First-principles data

According to HSE06@PBE, ZnO (F-43m) has a computed min. direct gap of 2.453 eV. Measurements on ZnO (F-43m) find a band gap of 3.27 eV (zinc blende). At the GW (G₀W₀@PBE) level, Janus SnSSe (+2% equibiaxial strain in (0001)) shows a computed min. direct gap of 1.240 eV. At the PBE+D3 level, In2AlN3 (P3m1) shows a computed min. direct gap of 0.365 eV. According to r2SCAN, zincblende gallium monophosphide (F-43m) (at 0.5 GPa) has a computed min. direct gap of 2.330 eV. In the lab, GaP (F-43m) at ambient pressure shows a smallest direct gap of 2.77 eV (E0 transition). At the PBE level, rocksalt sodium bromide (Fm-3m) shows a computed min. direct gap of 4.055 eV. Experimentally, it has a band gap of 7.5 eV (NaCl structure). At the HSE06 level, B2NAs (P-4m2) shows a computed min. direct gap of 0.783 eV. At the TPSS level, magnesium aluminium oxide spinel (Fd-3m) shows a computed min. direct gap of 5.356 eV. According to PBE0@PBE, LiBeSb (P4/nmm) has a computed min. direct gap of 1.978 eV. According to GW (G₀W₀@PBE), rock-salt SrS (Fm-3m) has a computed min. direct gap of 4.561 eV. In experiments on it, the smallest direct gap is 4.83 eV (NaCl type, single crystal, 2 K, direct gap at X point). At the LDA level, YScIn2N4 (R-3m) shows a computed min. direct gap of 2.152 eV. According to PBEsol, Al3NP2 (P3m1) (remark: doubtful: the gap is so narrow that the bands may be crossed or inverted) has a computed min. direct gap of 0.023 eV. According to r2SCAN, PbTiO3 (P4mm) has a computed min. direct gap of 2.846 eV.